{"formula": "BiNiNbO5", "sg": "Pm", "xc": "r2SCAN+rVV10", "dimensionless Fröhlich parameter α (electrons)": 1.55, "large-polaron binding energy Ep (electrons) [meV]": 97.2, "ε_static (polaron model input)": 18.7, "mean LO-phonon energy ELO [meV]": 60}
{"formula": "Zn2BrF3", "sg": "P21", "xc": "r2SCAN", "dimensionless Fröhlich parameter α (electrons)": 3.65, "large-polaron binding energy Ep (electrons) [meV]": 112.4, "Fröhlich hole–LO-phonon coupling constant α": 9.05, "mean LO-phonon energy ELO [meV]": 29, "high-frequency dielectric constant ε∞ used in the polaron model": 2.62, "ε_static (polaron model input)": 7.5}
{"formula": "BaAg2S2", "sg": "P-3m1", "xc": "r2SCAN+rVV10", "dimensionless Fröhlich parameter α (electrons)": 0.82, "large-polaron binding energy Ep (electrons) [meV]": 23.7, "Fröhlich hole–LO-phonon coupling constant α": 1.48, "binding energy of the large hole polaron [meV]": 43.5, "mean LO-phonon energy ELO [meV]": 29, "ε_static (polaron model input)": 13.8}